luzonite Ga0.75Al0.25As, Pd dopant on a Ga site, alloy with ordered site occupancies; r2SCAN with HSE06 band edges; max. stable charge state q: 1 e; lowest stable charge state: -2 e
ordered Hf0.5Zr0.5O2 (P2_1), Gd dopant on a Hf site, alloy with ordered site occupancies; r2SCAN with HSE06 band edges (remark: the carriers may be the host's own; a charge may not be stable; this method missed its lab check); max. stable charge state q: 1 e
2H-molybdenum diselenide, interstitial Ti; r2SCAN+rVV10 with HSE06 band edges (remark: a lower state may be missing; a further charge may be stable); max. stable charge state q: 2 e; lowest stable charge state: 0.00 e
cubic boron arsenide, interstitial Ar; DD-RSH-CAM (remark: the carriers may be the host's own; a lower state may be missing; this method missed its lab check); max. stable charge state q: 1 e; lowest stable charge state: 0.00 e
ordered In0.25Al0.75As (P-43m), C dopant on an In site, alloy with ordered site occupancies; DD-RSH-CAM (remark: this method missed its lab check); max. stable charge state q: 1 e; lowest stable charge state: -1 e
InAlP2 (P-4m2), As on In's site; DD-RSH-CAM; max. stable charge state q: 2 e
ordered Ga0.75Al0.25P (P-43m), Si dopant on a P site, alloy with ordered site occupancies; HSE06 (remark: not checked against measurements); max. stable charge state q: 0.00 e; lowest stable charge state: -1 e
YAG (YAG) (Ia-3d), Ag dopant on an Al site, lattice site of multiplicity 16 and Wyckoff letter a, bonded to 6 O, bond lengths averaging 1.92 Å; r2SCAN with HSE06 band edges; max. stable charge state q: 2 e; lowest stable charge state: -2 e
AlSb (F-43m), interstitial Au; DD-RSH-CAM (remark: a lower state may be missing; this method missed its lab check); max. stable charge state q: 1 e; lowest stable charge state: -1 e
rhombohedral YOF (R-3m), Co on Y's site; DD-RSH-CAM (remark: the carriers may be the host's own; a charge may not be stable; a further charge may be stable; this method missed its lab check); max. stable charge state q: 3 e; lowest stable charge state: -4 e
rhombohedral antimony telluride, Be dopant on a Sb site; HSE06 (remark: this method missed its lab check); max. stable charge state q: 0.00 e; lowest stable charge state: -1 e
Zn2SnO4 (P4122), Pt on Sn's site; r2SCAN with HSE06 band edges (remark: a charge may not be stable; the carriers may be the host's own); max. stable charge state q: 2 e